r²SCAN predicts that the HoCoSi$_{2}$(111) surface (space group Cmcm) (treated as non-magnetic) has an electron work function of 4.3 eV.